1. WMnFeAl (space group F-43m), under biaxial strain of +1% in the (001) plane: r2SCAN+rVV10 volume 12.4 Å³/atom
2. Zn2Al (space group P-3m1): rSCAN formation energy 0.02 eV/atom